Ir in Fm-3m, Mg on Ir's site at the 1/2⟨110⟩ 60° dislocation, Burgers vector 1/2⟨110⟩, line along ⟨110⟩, glide plane (111), one defect per 8.1 Å of line
functional: PBEsol
distance from Mg to its nearest atom (in the bulk): 2.7 Å
Löwdin charge of Mg (in the bulk): 1.16 e

extra Mg atom in fluorosilicate glass (SiOF) with 7% F, charge state q = 0, lowest-energy site per supercell, averaged over supercells
functional: r2SCAN
remark: this method missed its lab check; the glass is a bond-switching model
distance from Mg to its nearest atom: 1.85 Å

Ru in P6₃/mmc, substitutional Mg on the Ru site at a prismatic ⟨a⟩ edge dislocation, b = 1/3⟨11-20⟩, line direction [0001], slip plane (1-100), one defect per 8.5 Å of dislocation line
functional: PBEsol
distance from Mg to its nearest atom (in the bulk): 2.67 Å
Löwdin charge of Mg (in the bulk): 1.16 e

AlN in P6₃mc, Mg replacing Al at a mixed edge–screw threading dislocation with an a+c Burgers vector, b = 1/3⟨11-23⟩, line direction [0001], slip plane (1-100), lowest-energy core found, one defect every 10.0 Å along the line
functional: r2SCAN
distance from Mg to its nearest atom (in the bulk, charge -1): 2.02 Å
Löwdin charge of Mg (in the bulk, charge -1): 1.65 e

CdTe in F-43m, Mg on Cd's site at the Cd core of the 30° Shockley partial, Burgers vector 1/6⟨112⟩, line along ⟨110⟩, glide plane (111), core structure: glide set, unreconstructed, one defect per 18.5 Å of line
functional: r2SCAN
distance from Mg to its nearest atom (in the bulk, charge 0): 2.8 Å
Löwdin charge of Mg (in the bulk, charge 0): 1.36 e
relaxation volume (in the bulk, charge 0): -3.0 Å³